Calculated properties

formula	case	theory	remark	molecular adsorption energy (negative if bound) [eV]
bare (100) face of TiN	TiBr4 adsorbed on a full inhibitor layer of aniline (bound by aniline → C6H6N* + ½ H2; 4.5 per nm²), less one molecule per cell,, surface cell area 1.78 nm²	r2SCAN+rVV10	not checked against measurements	-0.66
clean (110) surface of tungsten	(diisopropylamino)silane adsorbed on a full inhibitor layer of butanethiol (bound by BuSH → C4H9S* + ½ H2; 6.1 per nm²), less one molecule per cell,, surface cell area 1.48 nm²	optB88-vdW//r2SCAN+rVV10	not checked against measurements; the reference layer relaxed to a lower form	-0.69
amorphous HfO₂ film surface with an areal OH density of 6.7/nm²	HfCl4 adsorbed on a full inhibitor layer of benzotriazole (bound by benzotriazole + OH* → C6H4N3* + H2O; 4.2 per nm²), less one molecule per cell,, surface cell area 1.19 nm²	optB88-vdW//r2SCAN+rVV10	not checked against measurements; it binds more strongly between the inhibitors; one patch of a glass that a learned potential made	-1.17
clean (111) surface of copper	RuO4 adsorbed on a full inhibitor layer of thiophene (bound by thiophene → C4H3S* + ½ H2; 4.7 per nm²), less one molecule per cell,, surface cell area 1.48 nm²	optB88-vdW//r2SCAN+rVV10	not checked against measurements	-2.75
clean (0001) surface of ruthenium	H2O adsorbed on a full inhibitor layer of butyl(dimethylamino)dimethylsilane (bound by SiMe2(nBu)(NMe2) → SiC8H20N* + ½ H2; 1.9 per nm²), surface cell area 1.57 nm²	RPBE//r2SCAN+rVV10	r2SCAN+rVV10 missed its lab check on layers' densities and losses	0.27
amorphous SiO₂ film surface with an areal OH density of 4.1/nm²	dicarbonyl(cyclopentadienyl)cobalt adsorbed on a full inhibitor layer of acetic acid (bound by AcOH + OH* → C2H3O2* + H2O; 3.4 per nm²), surface cell area 1.45 nm²	r2SCAN+rVV10	not checked against measurements; one patch of a glass that a learned potential made; the slab has a lower form	-0.69
β-Si3N4(0001) with 6.0 Si-H and 6.0 NH per nm²	MoCl5 adsorbed, 1.50 nm² cell	r2SCAN+rVV10	not checked against measurements; includes a rearrangement of the surface; the adsorbed molecule has a nearly broken bond	-1.04
bare cubic TaN(100), distorted	tetrakis(dimethylamido)hafnium adsorbed on a full inhibitor layer of (dimethylamino)trimethylsilane (bound by SiMe3(NMe2) → SiC5H14N* + ½ H2; 1.9 per nm²), less one molecule per cell,, 1.54 nm² cell	r2SCAN+rVV10	not checked against measurements; the ideal slab's distortion is peculiar to this cell	-1.71